| Compound | Case | Functional | Remark | Result |
|---|---|---|---|---|
| a shorted capacitor of polar (Pca21) Hf0.5Zr0.5O2 (001) between Ti-ended TiN(111) electrodes | 8 cation planes thick, ordered alloy, rock-salt TiN strained to fit the film, abrupt single-domain model, polarization counted from cubic fluorite, with 1/2 O added and 1/2 H added for each outermost cation at its top interface | TASK on r2SCAN+rVV10 geometries | not checked against measurements | ΦBn(P↑) − ΦBn(P↓), averaged over both interfaces 0.47 eV |
| a shorted capacitor of polar (Pca21) ZrO2 (001) between Mo(110) electrodes | 8 cation planes thick, bcc Mo strained to fit the film, abrupt single-domain model, polarization counted from cubic fluorite, with 1/2 F added for each outermost cation at its top interface | RPBE on r2SCAN+rVV10 geometries | not checked against measurements | ΦBn(P↑) − ΦBn(P↓), averaged over both interfaces 0.04 eV; net energy change on reversing the polarization from down to up -0.18 J/m^2 |
| a shorted capacitor of polar (Pca21) Hf0.5Zr0.5O2 (111) between Ir(111) electrodes | 6 cation planes thick, ordered alloy, fcc Ir strained to fit the film, abrupt single-domain model, polarization counted from cubic fluorite, with 1 O removed for each outermost cation at its top interface | TASK on r2SCAN+rVV10 geometries | not checked against measurements | ΦBn(P↑) − ΦBn(P↓), averaged over both interfaces -0.29 eV |
| (0001)-oriented wurtzite AlN between shorted (111)-oriented platinum electrodes | 8 cation planes thick, fcc Pt strained to fit the film, abrupt single-domain model, with 1/3 N removed for each outermost cation at its top interface | r2SCAN+rVV10 | not checked against measurements; an electrode reconstructed | ΦBn(P↑) − ΦBn(P↓), averaged over both interfaces -0.75 eV; net energy change on reversing the polarization from down to up 0.83 J/m^2; top-electrode bias that makes the up and down polarization states degenerate, to first order -0.32 V |
| polar orthorhombic Hf0.5Zr0.5O2(111) thin film (space group Pca2_1) with platinum (111) top and bottom electrodes shorted together | 6 cation planes thick, ordered alloy, fcc Pt strained to fit the film, abrupt single-domain model, polarization counted from cubic fluorite, with 1 O added for each outermost cation at its top interface | TASK on r2SCAN+rVV10 geometries | not checked against measurements; an electrode reconstructed | ΦBn(P↑) − ΦBn(P↓), averaged over both interfaces 0.29 eV |
| shorted metal-ferroelectric-metal structure of Pca2_1 Hf0.5Zr0.5O2(001) with W(110) as top and bottom electrodes | 8 cation planes thick, ordered alloy, bcc W strained to fit the film, abrupt single-domain model, polarization counted from cubic fluorite, with Mo in place of the metal of the electrode's first plane at its top interface | RPBE on r2SCAN+rVV10 geometries | not checked against measurements | ΦBn(P↑) − ΦBn(P↓), averaged over both interfaces -0.25 eV; net energy change on reversing the polarization from down to up 0.22 J/m^2 |
| shorted metal-ferroelectric-metal structure of Pca2_1 HfO2(001) with Mo(110) as top and bottom electrodes | 8 cation planes thick, bcc Mo strained to fit the film, abrupt single-domain model, polarization counted from cubic fluorite, with 1/2 O added for each outermost cation at its top interface | r2SCAN+rVV10 | not checked against measurements | ΦBn(P↑) − ΦBn(P↓), averaged over both interfaces -0.33 eV; net energy change on reversing the polarization from down to up -0.01 J/m^2; top-electrode bias that makes the up and down polarization states degenerate, to first order 0.01 V |
| a shorted capacitor of wurtzite Al0.67Sc0.33N (0001) on Pt(111) and under Ti(0001) | 8 cation planes thick, ordered alloy with zigzag chains of the rarer cation, fcc Pt and hcp Ti strained to fit the film, single domain | TASK on r2SCAN+rVV10 geometries | not checked against measurements; an electrode reconstructed; an interface reacted | ΦBn(P↑) − ΦBn(P↓), averaged over both interfaces -0.50 eV |
| polar Pca2_1 ZrO2(001) slab between the Ti faces of two TiN(111) electrodes shorted together | 8 cation planes thick, rock-salt TiN strained to fit the film, abrupt single-domain model, polarization counted from cubic fluorite, with 1/2 N added for each outermost cation at its top interface | RPBE on r2SCAN+rVV10 geometries | not checked against measurements; a band edge is near the Fermi level in r2SCAN+rVV10, so carriers may spill into the film; electrons in the film probably pin an interface's barrier | ΦBn(P↑) − ΦBn(P↓), averaged over both interfaces 0.10 eV |
| shorted metal-ferroelectric-metal structure of Pca2_1 HfO2(001) with W(110) as top and bottom electrodes | 8 cation planes thick, bcc W strained to fit the film, abrupt single-domain model, polarization counted from cubic fluorite, with 1/2 O removed for each outermost cation at its top interface | PBEsol on r2SCAN+rVV10 geometries | not checked against measurements | ΦBn(P↑) − ΦBn(P↓), averaged over both interfaces -0.46 eV; net energy change on reversing the polarization from down to up 0.21 J/m^2 |
| polar Pca2_1 Hf0.5Zr0.5O2(001) slab between the O faces of two RuO2(100) electrodes shorted together | 8 cation planes thick, ordered alloy, rutile RuO2 strained to fit the film, abrupt single-domain model, polarization counted from cubic fluorite, with 1/2 N added for each outermost cation at its top interface | RPBE on r2SCAN+rVV10 geometries | not checked against measurements; sensitive to spin | ΦBn(P↑) − ΦBn(P↓), averaged over both interfaces 0.75 eV |
| a shorted capacitor of wurtzite Al0.67Sc0.33N (0001) between Ti-ended TiN(111) electrodes | 8 cation planes thick, ordered alloy with zigzag chains of the rarer cation, rock-salt TiN strained to fit the film, single domain, with 1/3 O added for each outermost cation at its top interface | PBEsol on r2SCAN+rVV10 geometries | not checked against measurements; the electrode is strained by up to 5.6%; an interface reacted; sensitive to spin; carriers spilled into the film in r2SCAN+rVV10, so barriers and fields reflect a pinned band edge, not the interface | ΦBn(P↑) − ΦBn(P↓), averaged over both interfaces 0.26 eV |
| shorted metal-ferroelectric-metal structure of Pca2_1 Hf0.5Zr0.5O2(111) with Ru(0001) as top and bottom electrodes | 6 cation planes thick, ordered alloy, hcp Ru strained to fit the film, abrupt single-domain model, polarization counted from cubic fluorite, with Mo in place of the metal of the electrode's first plane at its top interface | RPBE on r2SCAN+rVV10 geometries | not checked against measurements | ΦBn(P↑) − ΦBn(P↓), averaged over both interfaces -0.07 eV; net energy change on reversing the polarization from down to up 0.09 J/m^2 |
| a shorted capacitor of wurtzite Al0.67Sc0.33N (0001) between Pt(111) electrodes | 8 cation planes thick, ordered alloy with zigzag chains of the rarer cation, fcc Pt strained to fit the film, abrupt single-domain model, with 1 N removed and 1 O added for each outermost cation at its top interface | RPBE on r2SCAN+rVV10 geometries | not checked against measurements; a band edge is near the Fermi level in r2SCAN+rVV10, so carriers may spill into the film | ΦBn(P↑) − ΦBn(P↓), averaged over both interfaces -1.18 eV |